## CH₃CHOH on CO-precovered Ru(0001) (9.8 CO/nm²), simulation cell of 1.02 nm² in the surface plane
rev-vdW-DF2 results
remark: this method missed its lab check on clean surfaces; includes a transfer of charge that depends on the cell, and is probably overstated; it binds differently on the clean surface
adsorption energy penalty vs. the clean surface (positive = weaker binding): 0.10 eV